{"formula": "molybdenum trisulphide", "sg": "C2", "xc": "r²SCAN+rVV10", "magnetization M [μ_B/atom]": 0.00}
{"formula": "Sr₂SnWO₆", "sg": "P2₁", "xc": "DFT-r2SCAN", "magnetization M [μ_B/atom]": 0.00}
{"formula": "Gd₂Zn₂O₅", "sg": "Pna2₁", "xc": "DFT-r2SCAN", "magnetization M [μ_B/atom]": 0.00}
{"formula": "Sr3NiZn2Sb4", "sg": "P-1", "xc": "DFT-r2SCAN", "magnetization M [μ_B/atom]": 0.00}
{"formula": "Ag₅TiS₄", "sg": "P-1", "xc": "r²SCAN+rVV10", "remark": "the magnetic order is undecided", "magnetization M [μ_B/atom]": 0.07}
{"formula": "LaCuO₃", "sg": "R-3c", "xc": "r²SCAN+U", "magnetization M [μ_B/atom]": 0.00}
{"formula": "NiAs₂S₄", "sg": "Pnma", "xc": "r²SCAN+rVV10", "magnetization M [μ_B/atom]": 0.00}
{"formula": "Cu₂SnTaTe₅", "sg": "C2", "xc": "r²SCAN+rVV10", "magnetization M [μ_B/atom]": 0.00}
{"formula": "Mn2BiSb", "sg": "P4mm", "xc": "DFT-r2SCAN", "remark": "the magnetic order is undecided", "magnetization M [μ_B/atom]": 0.00}
{"formula": "LaNi₃Sb₂O₁₂", "sg": "P-3", "xc": "DFT-r2SCAN", "remark": "the magnetic order is undecided", "magnetization M [μ_B/atom]": 0.17}
{"formula": "MgMo₂CN₂", "sg": "R-3m", "xc": "DFT-r2SCAN", "magnetization M [μ_B/atom]": 0.00}
{"formula": "GaHfSbO6", "sg": "P21", "xc": "r²SCAN+rVV10", "magnetization M [μ_B/atom]": 0.00}